Calculated properties

With r²SCAN+rVV10, we obtain for CaF₂(110) (Fm3̄m) on a LaAlO₃(110) (Pm3̄m) substrate an ideal work of separation of 1.18 J/m2, a minimum interfacial distance of 2.22 Å and an interface dipole of -1.47 eV.